Calculated properties

crystal, space group, system, method, average distance from Zr to its 8 nearest neighbors [angstrom], average distance from Ti to its 8 nearest neighbors [angstrom]
ZrTiGe₂O₈, P2/c, 2/2 superlattice, HSE, 2.208, 2.133